Simulation summary

HSE06 run on SrHfGe2O6 (No. 216) finished: mass per unit volume = 7.002 g/cm³, mean distance to the closest neighbouring atom = 2.071 Å, lattice parameter a = 7.837 Å, average first-shell bond length around the Ge site = 2.473 Å
HSE06 run on NaClF6 (No. 148) finished: mass per unit volume = 2.682 g/cm³, mean distance to the closest neighbouring atom = 1.875 Å, unit-cell parameter c = 6.488 Å, ⟨d_NN⟩ (Na site, 12-fold coordination) = 2.779 Å
r2SCAN run on Ti4C3Pb (No. 166) finished: mass per unit volume = 7.016 g/cm³, mean distance to the closest neighbouring atom = 2.233 Å, lattice parameter a = 3.154 Å, unit-cell parameter c = 35.82 Å, ⟨d_NN⟩ (Pb site, 12-fold coordination) = 3.098 Å
r2SCAN run on TaCoSi (P42/mmc) finished: mass per unit volume = 9.842 g/cm³, mean distance to the closest neighbouring atom = 2.450 Å